Simulation summary

At the ωB97M-V/SMD//B3LYP-D4 with 12 explicit outer waters level, [Ce(C2H7O7P2)(H2O)7]3+ in water (tricapped trigonal prismatic, singlet, ligand bound by 2 phosphoryl O, protonated at alcohol O and phosphoryl O ×3; ligand, in any protonation state: 1-hydroxyethane-1,1-diphosphonate) shows a net IAO charge on the outer-sphere waters of 0.98 e.